Task: estimate the PBE result for a (110) slab of ordered RbCl0.5Br0.5 (space group P4/mmm) (8.7 Å film).
Answer: E_vac − E_VBM 5.34 eV

Task: estimate the PBE result for a (10-10) slab of LiMg2 (space group R32) (6.3 Å film).
Answer: average DOS within approximately ±0.2 eV of the Fermi level 0.487 states/eV per atom

Task: estimate the PBEsol result for AuLiGa (space group F-43m).
Answer: unit-cell edge length a 6.009 Å

Task: estimate the optB88-vdW result for a neutral Se vacancy (V_Se) (site 5 of 6) in WMo3S2Se6 (space group Cm) (24-atom cell, from the pure elements) (remark: doubtful: it includes the strain energy of another functional's geometry).
Answer: defect formation enthalpy ΔH_f 2.82 eV

Task: estimate the AM05 result for MgZnSiO4 (space group Imma).
Answer: theoretical widest band gap in the vicinity of the Fermi level 2.871 eV and theoretical E_gap (HOMO-LUMO) 2.871 eV

Task: estimate the PW91 result for a sheet of HfSeS (space group Cm) (1 layer).
Answer: CBM depth below vacuum 5.09 eV

Q: What does PBE+D3(BJ) give for Se-site Cl (Cl_Se) (site 1 of 4) in NbW2MoSe8 (space group Pmm2) (1 in 16)?
A: The substitution energy E_sub is 0.31 eV.

Q: What does PBE give for ZnCdCr4S8 (space group F-43m)?
A: The magnetization M is 0.86 μB per atom.

Task: estimate the r²SCAN+rVV10 result for Zr-site vanadium in HfZr2TiO8 (space group C222) (25% V).
Answer: net spin magnetic moment per cell 1 μ_B and largest single-site spin moment (m_max) 0.751 μ_B

Task: estimate the rigid-ion Morse (force field) result for a (100) slab of ordered Sn0.5Si0.5O2 (space group Pmn21) (4.5 Å film).
Answer: specific surface energy 2.11 J/m²

Q: What does PET-OMAD-S+D3(BJ) (machine-learned potential) give for a (11-20) slab of ordered AlP0.6As0.4 (space group R3m) (5.9 Å film)?
A: The specific surface energy is 1.22 J/m².

Q: What does HSEsol give for a (11-20) slab of ordered Hg0.5Zn0.5S (space group P3m1) (5.9 Å film)?
A: The CBM depth below vacuum is 3.86 eV.

Q: What does PBE give for Ru5Ni (space group Pmn21) (remark: without LO-TO splitting)?
A: The highest phonon wavenumber at q = 0 (without LO–TO splitting) is 264 cm-1.

Task: estimate the PBE+SOC result for InGaAl2N4 (space group Pm) (remark: doubtful: it includes the strain energy of another functional's geometry).
Answer: energy of mixing ΔE_mix (reference states: InAlN2 and GaAlN2, both in space group Pmn21) 21.00 meV per atom

Task: estimate the PBE0@PBE result for a sheet of ordered GeSe0.5Te0.5 (space group P21/m) (2 layers) (remark: doubtful: the cells may differ in a second way, such as a distortion that only some of them made, so their differences needn't come from the stated change).
Answer: E_vac − E_VBM 4.65 eV

Q: What does r²SCAN give for WSiC2 (space group P-4m2)?
A: The theoretical energy gap is 0.00 eV.

Task: estimate the PBEsol result for a neutral Ge vacancy (site 2 of 4) in SnGe4Si (space group Imm2) (30-atom cell).
Answer: theoretical E_gap (HOMO-LUMO) 0.000 eV

Q: What does SevenNet-l3i5 (machine-learned potential) give for In4S5Se (space group C2)?
A: The frequency of the lowest Γ-point optical mode (negative values denote imaginary frequencies) is 42.76 cm-1.

Task: estimate the HSE06@PBE result for a sheet of MoTeSe (space group C2/m) (1 layer).
Answer: theoretical min. direct gap 1.722 eV

Task: estimate the PBEsol result for a (11-20) slab of TiSiC2 (space group P63mc) (8.1 Å film).
Answer: specific surface energy 2.16 J/m²

Q: What does PBE give for PbFCl-type SrFCl?
A: The theoretical energy gap is 5.95 eV.

Task: estimate the PBEsol result for InAl3N4 (space group Cm).
Answer: average volume per atom 11.6 Å3/atom

Task: estimate the PBEsol result for a (100) slab of diiron arsenide (space group P4/nmm) (7.1 Å film).
Answer: specific surface energy 1.76 J/m²

Task: estimate the PBEsol result for a (110) slab of ordered PbSe0.2Te0.8 (space group I4/mmm) (6.4 Å film).
Answer: average distance from each atom to its closest neighbor 2.966 Å, geometric slab thickness excluding atomic radii 3.317 Å and shortest interatomic distance d_min 2.787 Å